## tetragonal GeTiO₄ (P4̄2₁m)
rigid-ion Morse (force field) results
mean atomic volume: 9.9 A^3/atom